When a C atom (in C6H16MoN3; bonded to N and 3 C) of the adsorbed product of the step O-Mo(NtBu)2(NMe2)* → O-Mo(NtBu)(NMe2)(NH)* + Me2C=CH2 (earlier: Mo(NtBu)2(NMe2)2 binds at O-H and loses NMe2 as HNMe2) on α-cristobalite SiO2 (101) with silanol number αOH = 4.9 nm⁻² (single silanols) (θ = 0.61 nm⁻²) is calculated with r²SCAN on r²SCAN+rVV10 geometries (remark: the product may have lower forms), the Bader charge of C (ground state) is 0.44 e, the Bader charge of C (with the core hole, counting its charge) is -0.67 e and the adsorbate's gain of Bader electrons with the core hole (which overstates the charge transfer) is 0.11.
When a C atom (bonded to 3 F and C; one of 2 alike) of intact adsorbed hexafluoroacetylacetone (enol) on Ru(0001), with a quarter layer of O in hcp hollows (2×2) (coverage 0.99 per nm²) is calculated with r²SCAN on r²SCAN+rVV10 geometries, the Bader charge of C (ground state) is 1.80 e, the Bader charge of C (with the core hole, counting its charge) is 0.84 e, the adsorbate's gain of Bader electrons with the core hole (which overstates the charge transfer) is 0.63 and the range of the initial-state C 1s shifts over the like atoms (highest less lowest) is 0.06 eV.
When a C atom (bonded to H, N and C, and to 2 Mo of the surface) of intact adsorbed pyridine on Mo(110) (clean surface) (θ = 0.89 nm⁻²) is calculated with r²SCAN on r²SCAN+rVV10 geometries, the Bader charge of C (ground state) is 0.12 e, the Bader charge of C (with the core hole, counting its charge) is -0.86 e and the adsorbate's gain of Bader electrons with the core hole (which overstates the charge transfer) is 0.81.